{"formula": "Ge(100)-(2×1), with one I on each dimer atom", "case": "etch step (*Ge)2(*GeI)GeI + HI(g) → (*Ge)2GeI2 + *GeHI (HI breaking the Ge-Ge dimer bond), 1.28 nm² cell", "xc": "RPBE//r2SCAN+rVV10", "remark": "not checked against measurements", "adsorption energy ΔE_ads of the unreacted species (more negative = more strongly bound) [eV]": 0.04, "E_rxn (product minus isolated reactants) [eV]": 2.11}